Computed values

r²SCAN run on Al5P2AsN2 (space group I-4m2), at 1.5 GPa finished: εs = 11
SG4 run on wurtzite ZnS (space group P63mc), +1.5% shear strain between [0001] and [1-100] finished: energy difference ΔE with respect to the unstrained lattice = 0.376 meV atom⁻¹, shearing stress (τ) = 0.408 GPa
GGA-PBEsol run on FePtNi10 (space group C2/m), -1.6% uniaxial strain parallel to [010] finished: total magnetic moment per atom = 0.8 μB per atom
r²SCAN run on Y2Ag2Ga (space group Cmmm), on the lattice of Y2Cu2Ga finished: lowest zone-center optical phonon frequency (negative if imaginary) = 58.27 cm^-1